Relaxed structures from a DFT study of the aqueous cleavage of the Si-O bond of Si(OH)3-OPO(OH)2 (a cluster model of phosphosilicate glass) by HF with HCl; 3 further explicit waters, its parts already together

They can include metastable forms and fragments. Learned potentials proposed many of the starting structures.

The reactants' complex (1 Cl, 1 F, 13 H, 10 O, 1 P and 1 Si atoms, singlet), relaxed in B3LYP-D4 in a continuum of water:
27
pbc="F F F"
O -2.142 -0.388 -2.041
P -1.207 0.514 -1.183
O 0.142 0.776 -1.933
O -1.88 1.802 -0.874
O -0.863 -0.341 0.087
Si 0.099 -0.552 1.408
O 1.579 0.065 1.131
O -0.442 0.266 2.694
O 0.065 -2.177 1.557
F -1.507 -2.847 -2.277
Cl 2.445 -1.104 -1.581
O -0.799 3.428 0.746
O 0.391 -3.36 -0.96
O 1.616 2.827 0.896
H -1.26 2.773 0.09
H -0.64 -3.085 -1.667
H 2.048 -0.288 0.331
H -1.3 0.054 3.094
H 0.527 -2.609 2.294
H -1.196 3.294 1.626
H -1.878 -1.357 -2.151
H 0.232 3.171 0.807
H 0.875 0.085 -1.889
H 1.114 -2.738 -1.232
H 0.208 -3.12 -0.022
H 2.076 3.063 0.074
H 1.696 1.847 0.974

The products' complex (1 Cl, 1 F, 13 H, 10 O, 1 P and 1 Si atoms, singlet), relaxed in B3LYP-D4 in a continuum of water:
27
pbc="F F F"
O -2.013 -0.542 -0.183
P -1.019 -1.649 -0.37
O -1.655 -2.922 -1.05
O -0.417 -2.174 0.977
O 0.14 -1.266 -1.326
Si -0.318 2.153 -1.732
O 0.729 1.243 -2.575
O 0.115 2.315 -0.162
O -1.864 1.674 -1.805
F -0.276 3.592 -2.433
Cl 2.723 1.219 0.956
O 0.527 -0.269 2.541
O 2.511 -1.448 -0.616
O -1.412 1.179 1.655
H -2.506 -3.215 -0.679
H -0.032 -1.482 1.601
H 0.672 0.286 -2.385
H 1.02 2.02 0.143
H -2.08 0.853 -1.301
H 1.141 -1.406 -0.999
H -1.803 0.484 1.021
H 1.321 0.174 2.139
H 0.739 -0.446 3.472
H 2.672 -2.182 -0.001
H 2.663 -0.622 -0.088
H -0.698 0.661 2.169
H -0.878 1.771 1.033

An intermediate (1 Cl, 1 F, 13 H, 10 O, 1 P and 1 Si atoms, singlet), relaxed in B3LYP-D4 in a continuum of water:
27
pbc="F F F"
O 2.257 -0.247 -0.981
P 1.511 0.59 0.096
O 2.287 0.313 1.393
O 1.596 2.1 -0.307
O 0.048 0.199 0.21
Si -1.584 0.95 0.448
O -2.149 -0.18 -0.658
O -1.475 0.55 2.068
O -0.947 2.405 -0.094
F -3.135 1.619 0.637
Cl 1.135 0.163 -3.67
O 0.91 -2.935 -0.813
O -0.781 -1.644 -2.233
O 0.842 0.249 3.416
H 1.706 0.277 2.289
H 0.668 2.499 -0.294
H -1.332 -1.056 -1.593
H -2.246 0.806 2.597
H -1.542 3.169 -0.094
H -0.061 0.325 3.005
H -0.136 -2.213 -1.665
H 1.25 -3.744 -1.229
H 1.937 -0.095 -1.94
H -3.096 -0.133 -0.857
H -0.195 -1.028 -2.78
H 0.867 -0.622 3.843
H 1.664 -2.317 -0.792

An intermediate (1 Cl, 1 F, 13 H, 10 O, 1 P and 1 Si atoms, singlet), relaxed in B3LYP-D4 in a continuum of water:
27
pbc="F F F"
O 2.195 -2.007 -0.585
P 2.073 -0.642 0.159
O 2.592 -0.854 1.595
O 2.996 0.373 -0.545
O 0.63 -0.189 0.124
Si -0.952 0.503 0.431
O -1.438 -0.222 -1.065
O -1.086 -0.388 1.83
O -0.293 2.032 0.417
F -2.528 1.097 0.559
Cl 0.198 -2.01 -2.773
O 2.162 2.732 -0.461
O -3.754 -0.108 -2.051
O 0.843 -1.728 3.159
H 1.906 -1.274 2.274
H 2.69 1.383 -0.529
H -4.006 0.797 -2.3
H -1.925 -0.279 2.303
H -0.931 2.753 0.527
H 0.057 -1.303 2.727
H -0.84 -0.818 -1.635
H 1.229 2.571 -0.163
H 1.574 -2.087 -1.385
H -2.399 -0.151 -1.461
H -3.789 -0.617 -2.878
H 0.705 -2.685 3.075
H 2.092 3.119 -1.349
